First-principles data

Q: What does PBEsol give for a neutral lithium interstitial defect in C$_5$Si$_7$ [Pm] (24-atom supercell, C-rich conditions)?
A: The formation energy is 0.5 eV.

Q: What does PBEsol give for a neutral tellurium vacancy (next to 4 Hg) in CdHg$_2$Te$_4$Zn [R3m] (vs. pure elements, 32 atoms/cell)?
A: The formation energy is 1.7 eV.

Task: estimate the r2SCAN+SOC result for a neutral tin vacancy in Ir$_2$SnTi$_2$ [P4/mbm] (vs. pure elements, 30 atoms/cell) (remark: doubtful: it includes the strain energy of another functional's geometry).
Answer: formation energy 2.2 eV

Task: estimate the r2SCAN result for a neutral cobalt vacancy in CoPtW$_2$ [I4/mmm] (vs. pure elements, 36 atoms/cell).
Answer: formation energy 2.3 eV

Q: What does HSE06 give for a neutral lanthanum vacancy in Al$_4$Cu$_3$La$_2$Zn [P-4m2] (vs. pure elements, 30 atoms/cell) (remark: doubtful: it includes the strain energy of another functional's geometry)?
A: The formation energy is 4.4 eV.

Q: What does SOGGA give for a neutral lithium interstitial defect in C$_2$Ge$_5$Si$_5$ [P1] (vs. pure elements, 48 atoms/cell) (remark: doubtful: it includes the strain energy of another functional's geometry)?
A: The formation energy is -1.3 eV.

Task: estimate the PET-OMAD-S (machine-learned potential) result for a neutral N vacancy in Mg6In2N [P4/mmm] (36-atom cell, from the pure elements).
Answer: formation energy 1.7 eV

Task: estimate the MS-B86bl result for a neutral sulfur vacancy in S$_2$Se$_3$TeZn$_6$ [P-4m2] (vs. pure elements, 24 atoms/cell) (remark: doubtful: it includes the strain energy of another functional's geometry).
Answer: formation energy 3.2 eV